DFT results

Formula; System; Theory; Remark; Result
*Al(CH₃)₂Cl → *Al(CH₃)Cl + *CH₃ on the Al-terminated (10-11) facet of Ni₂Al₃; -; rev-vdW-DF2; -; "d_TS(Al-C), breaking bond 2.73 Å; magnitude of the TS imaginary frequency with the slab atoms held fixed 38 cm⁻¹; total net Bader charge of the adsorbed species in the TS geometry -1.35 e; zero-point energy contribution to the forward activation barrier -0.01 eV"
AlH(CH₃)₂(ads) → AlH(CH₃)(ads) + CH₃(ads) on the Al-terminated (110) surface of Al₃Ti at a N(CH₃)₂ precoverage of 3.6 nm⁻²; slab area 1.4 × 10⁻¹⁴ cm² per cell; rev-vdW-DF2; "the saddle has no imaginary mode on a rigid slab; the layer rearranges into a higher form than its reference, and a lower one may exist"; "d_TS(Al-C), breaking bond 2.11 Å; total net Bader charge of the adsorbed species in the TS geometry -0.63 e; zero-point energy contribution to the forward activation barrier -0.01 eV"
Al(C₂H₅)₃* → Al(C₂H₅)₂* + C₂H₅* on Cl-precovered, Al-terminated RuAl(100) (5.6 Cl/nm²); slab area 1.07 × 10⁻¹⁴ cm² per cell; rev-vdW-DF2; the search may have missed a lower arrangement of the layer; "d_TS(Al-C), breaking bond 3.42 Å; magnitude of the TS imaginary frequency with the slab atoms held fixed 64 cm⁻¹; total net Bader charge of the adsorbed species in the TS geometry 0.09 e; zero-point energy contribution to the forward activation barrier -0.03 eV"
Al(CH₃)₃* fragmentation step giving Al(CH₃)₂* + CH₃* on an Pt(111) slab; -; rev-vdW-DF2; "a reactant or product has no intact minimum; further bonds break past the saddle"; "d_TS(Al-C), breaking bond 2.92 Å; magnitude of the TS imaginary frequency with the slab atoms held fixed 80 cm⁻¹; total net Bader charge of the adsorbed species in the TS geometry 1.28 e; zero-point energy contribution to the forward activation barrier -0.01 eV"
Al(CH₃)₂Cl* → Al(CH₃)Cl* + CH₃* on CH₃-precovered (7.8 nm⁻²) Al/Ir-terminated IrAl(110); slab area 1.02 × 10⁻¹⁴ cm² per cell; rev-vdW-DF2; "the barrier may be too high, as the path starts above the reactants' lowest state; a structure isn't fully relaxed"; "d_TS(Al-C), breaking bond 2.98 Å; magnitude of the TS imaginary frequency with the slab atoms held fixed 130 cm⁻¹; total net Bader charge of the adsorbed species in the TS geometry 0.53 e; zero-point energy contribution to the forward activation barrier -0.02 eV"
reaction Al(dmap)(CH3)* → Al(dmap)* + CH3* on Al/Cu-terminated θ-CuAl2(101); dmap: 1-dimethylamino-2-propoxide; rev-vdW-DF2; -; "d_TS(Al-C), breaking bond 2.60 Å; magnitude of the TS imaginary frequency with the slab atoms held fixed 135 cm⁻¹; total net Bader charge of the adsorbed species in the TS geometry -0.45 e; zero-point energy contribution to the forward activation barrier -0.03 eV"
*Al(C₂H₅)F → *AlF + *C₂H₅ on the Al-terminated (100) facet of NiAl; -; rev-vdW-DF2; -; "d_TS(Al-C), breaking bond 2.92 Å; magnitude of the TS imaginary frequency with the slab atoms held fixed 41 cm⁻¹; total net Bader charge of the adsorbed species in the TS geometry -1.08 e; zero-point energy contribution to the forward activation barrier -0.03 eV"